Simulation summary

harmonic transition-state theory on rev-vdW-DF2 run on the reaction OH* → H* + O* on Mo(111) (remark: this method missed its lab check on barriers) finished: log10 of the forward rate coefficient in s⁻¹ at 200 °C = 5.6, log10 of the forward rate coefficient in s⁻¹ at 300 °C = 7.0, log10 of the forward rate coefficient in s⁻¹ at 400 °C = 7.9, common logarithm of the rate constant of the back reaction in s⁻¹ per site, at 300 °C and unit coverages = 0.8
PBEsol ΔSCF on r2SCAN+rVV10 geometries run on amorphous SiO2 surface at a coverage of 4.1 Si-CH3 groups per nm², C atom (in a molecule with no bond to the surface; bonded to 2 H, N and C; one of 4 alike) of intact adsorbed Hf(NEtMe)4, adsorbed at an areal density of 0.69/nm² (remark: its lab check passed, but had no case like this; one small patch, and a learned potential made the glass) finished: C 1s BE (vs. E_vac of the adsorbate-free surface, one-point calibration to experiment) = 290.05 eV
r2SCAN+rVV10 run on clean ruthenium (0001) surface, reaction Hf(NMe2)4 → Hf(NMe2)3* + NMe2* (Hf(NMe2)4 = tetrakis(dimethylamido)hafnium) at a full inhibitor layer of CF3COOH (bound by CF3COOH → C2O2F3* + ½ H2; 6.3 per nm²), less one molecule per cell,, lateral cell area: 1.57 nm² (remark: not checked against measurements; the adsorbed precursor is ionized, so this holds only at about one per cell; the inhibitors move aside, over an unknown barrier) finished: activation barrier from the adsorbed state = 1.69 eV
transition-state theory on HSE06-D3(BJ)//r2SCAN+rVV10 run on amorphous Si3N4 with 4.3×10¹⁴ cm⁻² NH2 and 4.3×10¹⁴ cm⁻² NH, bis(ethylcyclopentadienyl)ruthenium adsorbed on a full inhibitor layer of benzotriazole (bound by benzotriazole + NH2* → C6H4N3* + NH3; 3.4 per nm²), less one molecule per cell,, lateral cell area: 1.16 nm² (remark: not checked against measurements; one patch of a glass that a learned potential made; the slab has a lower form; with estimated vibrations) finished: Arrhenius desorption activation energy of the intact molecule at 250 °C = 1.00 eV, log10[k_des,mol (s⁻¹)] at 150 °C = 6.3, log10[k_des,mol (s⁻¹)] at 250 °C = 8.6, log10[k_des,mol (s⁻¹)] at 350 °C = 10.1
scalar-relativistic r2SCAN run on isolated Y⁰–Te⁰ atom pair, lowest-lying state found, classical elastic scattering, repulsive part of the interaction, Y initially at rest, vs. Te lab kinetic energy (remark: not checked against measurements) finished: S_n at 244 eV = 669 eV Å², S_n at 731 eV = 1230 eV Å², S_n at 2435 eV = 2220 eV Å², S_n at 7306 eV = 3550 eV Å²
PBE0-D3(BJ) run on gas-phase reaction GeF4(thf) → GeF4 + THF, thf: tetrahydrofuran (remark: not checked against measurements) finished: BDE at 298 K = 48.9 kJ/mol, reaction entropy change at 298 K, 1 bar = 154 J/(mol K)
optB86b-vdW on r2SCAN geometries run on WC [P-6m2], Ni migration by the vacancy mechanism, on W's site, paired with a vacancy of W (remark: not checked against measurements; activation energies built on it missed their lab check) finished: barrier to migration parallel to the (001) plane = 3.43 eV, upper bound on the 3D migration barrier = 4.15 eV, highest transition-state energy among the impurity hops, referenced to the ground-state impurity–vacancy complex = 2.13 eV
LAK on r2SCAN geometries run on indium zinc oxide (amorphous, 1 In per 1 Zn), O atom (bonded to 3 In at 2.02 to 2.16 Å), non-defective cell, melt-quench realization 1 (remark: such values missed their lab check; a learned potential made the glass) finished: ¹⁷O C_Q = 4.86 MHz
LAK run on YRh3 [P63/mmc, no. 194], r2SCAN-optimized geometry finished: resistivity–mean free path product for transport along a, constant-λ approximation = 11.7 ×10⁻¹⁶ Ω m², ρλ along the c axis at constant λ = 15.1 ×10⁻¹⁶ Ω m², ρλ (constant λ, from direction-averaged σ) = 12.6 ×10⁻¹⁶ Ω m²
DFT (r2SCAN) run on layered hexagonal (held flat) AlN with Y on 16.7% of the cation sites, stress-free, one quasi-random Al40Y8N48 cell (remark: not checked against measurements) finished: total energy relative to the wurtzite structure = 245.8 meV per formula unit
r2SCAN on HSE06 geometries run on InGaZnO4 [P2/m], Mn on Ga's site, Ga and Zn ordered in rows, charge +2, spin 1, about Cs symmetry, nucleus: Mn with 5 O at 1.67 to 2.09 Å, part of the defect and with the most spin (remark: not checked against measurements) finished: ⁵⁵Mn quadrupole coupling constant C_Q = -42.0 MHz
BEEF-vdW on rescaled rev-vdW-DF2 geometries run on NiSi2(111) slab with one Cl atom substituted at the Ni site 3.8 Å below its Si-terminated surface, structural relaxation displaces chlorine from the site (remark: the same calculation in rev-vdW-DF2 missed its lab check on pure metals) finished: substitution energy with Cl referenced to HCl(g) − ½ H2(g) and Ni to ferromagnetic bulk Ni = 5.36 eV
LAK on r2SCAN geometries run on amorphous In-Ga-Zn oxide (In:Ga:Zn = 2:2:1), O atom (bonded to 1 In and 2 Zn; 3.23 Å from the defect) at interstitial H (charge -1; as a hydroxyl; nearest metals Zn at 2.4 Å, Zn at 2.5 Å, In at 2.8 Å, In at 2.9 Å and In at 2.9 Å) (remark: such values missed their lab check; a learned potential made the glass; metals trap two of the electrons, and in HSE06 such forms are almost never as stable as charge +1; includes a lasting rearrangement of the glass) finished: ¹⁷O C_Q = 4.50 MHz
DFT (r2SCAN) run on 3C-SiC (F-43m) with Sb on 1.56% of the Si sites (7.6×10²⁰ cm⁻³), periodic array of neutral dopants, at the undoped r2SCAN lattice, no spin-orbit coupling (remark: not checked against measurements) finished: Fermi energy measured from the bottom of the conduction band for rigid filling of the undoped host bands with as many electrons = 0.421 eV, electronic density of states at E_F from the undoped band structure, rigidly filled with the same number of conduction electrons = 2.9e+21 per eV per cm³
DFT (PBEsol) run on the Σ57 (227)[1-10] symmetric tilt grain boundary in fcc Ir (remark: not checked against measurements; the cut leaves faces that lie above the crystal's plain ones) finished: work of separation, W_sep = 5.56 J/m^2
RPBE//r2SCAN+rVV10 run on α-AlF3(01-12) at the pentacoordinated surface site, reaction Al(SCH3)* + 2 F* → Al vacancy + AlF2(SCH3)(g) at a top Al atom (originally bonded to 5 F), lateral cell area of 1.92 nm² (remark: not checked against measurements) finished: desorption energy (E_des) of the etch product = 2.86 eV